- trigonal MnSi$_{2}$B$_{2}$O$_{8}$ (P$\bar{3}$): r2SCAN+U magnetic moment 0.00 μ_B/atom
- monoclinic Pb$_{2}$(SeO$_{4}$)F$_{2}$ (C2/c): r2SCAN+rVV10 average volume per atom 14.9 Å3/atom
- trigonal MnFeGa$_{6}$N$_{8}$ (P3m1): DFT (r2SCAN) calculated band gap 0.00 eV
- trigonal Na$_{2}$Al$_{2}$O(BO$_{3}$)$_{2}$ (P$\bar{3}$1c), ion: Na, by: vacancy: the learned potential PET-MAD (on structures that it relaxed and DFT didn't) vacancy-mediated Na migration barrier (MLIP) 0.48 eV, 3D percolation barrier for sodium vacancy hopping, computed with a machine-learning force field (MLFF) 1.25 eV
- tetragonal GdPaO$_{4}$ (P4/mmm): DFT (PBE) highest magnetic moment on any atom 6.82 Bohr magnetons, μ$_{0M}$ 0.00 T, energy gain of the FM state over the most stable alternative spin configuration -2 meV per magnetic atom
- monoclinic NaYTc$_{2}$O$_{6}$ (P2$_{1}$/m): DFT (r2SCAN) ΔH$_{f}$ -2.31 eV atom⁻¹
- orthorhombic Ca$_{6}$MgNiSn (Immm): DFT (r2SCAN) calculated density 2.64 g/cc, formation energy ΔE$_{cp}$ relative to the most competing phases 87 meV/atom, E$_{coh}$ per atom 2.67 eV atom⁻¹, electronic density of states at the Fermi level N(E$_{F}$) 0.59 per eV per atom
- cubic Ir$_{3}$AgZn$_{4}$ (Im$\bar{3}$m): DFT (r2SCAN) calculated band gap 0.00 eV